DFT results

Q: What does r²SCAN+rVV10 give for Si(111):H (one H per top Si atom) after 2.6 nm⁻² of the H is displaced by Br (1.15 nm² supercell) (remark: from a provisional projection)?
A: The mean ICOHP of the intact back bonds to Si before the modification (surface Si bonded to 1 Br of the added atoms) is -5.55 eV and the mean ICOHP of the intact back bonds to Si after the modification (surface Si bonded to 1 Br of the added atoms) is -5.56 eV.